First-principles data

With PBEsol on r2SCAN+rVV10 geometries, we obtain for a free-standing Hf0.5Zr0.5O2 slab (parent phase: monoclinic P21/c, orientation: (-111), cation layers: 6) (Hf and Zr in alternate planes, 2×1 cell, bare, doped with 1 Si for Hf per 88 Å² cell, dopants in the second cation layer) (remark: not checked against measurements) a solution energy with α-cristobalite consumed and monoclinic HfO2 released of 2.068 eV per Si and a ΔE_vac(doped) − ΔE_vac(undoped) with ΔE_vac taken as dopant-side face minus far face of -0.15 eV.
Calculations on a freestanding (101)-oriented tetragonal HfO2 (P42/nmc) thin film with a thickness of 6 cation layers (indexed on a 3.6 × 3.6 × 5.2 Å cell, with 2 H2O taken up on each face, doped with 1 Si for Hf per 45 Å² cell, dopants in the middle layers) with one-shot HSE06 on r2SCAN+rVV10 orbitals and geometries (remark: not checked against measurements) yield a solution energy with α-cristobalite consumed and monoclinic HfO2 released of 1.144 eV per Si.
Calculations on a free-standing (001) film of 6 cation layers cut from antipolar orthorhombic (Pbca) ZrO2 (indexed on a 10.1 × 5.3 × 5.1 Å cell, bare, doped with 1 Si for Zr per 53 Å² cell, dopants in the second cation layer) with one-shot HSE06 on r2SCAN+rVV10 orbitals and geometries (remark: not checked against measurements) yield a solution energy with α-cristobalite consumed and monoclinic ZrO2 released of 0.834 eV per Si.